BH2Cl adsorbed on the Mo(321) surface
functional: rev-vdW-DF2
remark: some starts fell apart, so it may be short-lived
shortest bond from adsorbate B to surface Mo: 2.29 Å
shortest bond from adsorbate H to surface Mo: 1.99 Å
shortest bond from adsorbate Cl to surface Mo: 2.53 Å
B-H bond length within the adsorbate: 1.27 Å
B-Cl bond length within the adsorbate: 1.90 Å